First-principles data

With r²SCAN, we obtain for an O atom (bonded to 1 Ga and 2 Zn; 2.82 Å from the defect) at an O vacancy holding two H (charge 0; as two H on metals; the missing O was bonded to 1 In, 1 Ga and 1 Zn; nearest metals Zn at 2.1 Å, In at 2.1 Å, Zn at 2.7 Å, Ga at 3.0 Å and Ga at 3.1 Å) in amorphous InGaZnO4 quenched at 3 K/ps (remark: not checked against measurements; a learned potential made the glass; with the core hole its sign may differ) a ΔE_B(O 1s, initial state) with respect to the pristine-film O average of -0.25 eV and an initial-state chemical shift of the O 1s XPS binding energy from the same atom's defect-free value of -0.26 eV.